DFT results

At the DFT (PBEsol) level, BaZnSe$_{2}$ in Pnma, orthorhombic shows a mean electron effective mass of 0.46 electron masses.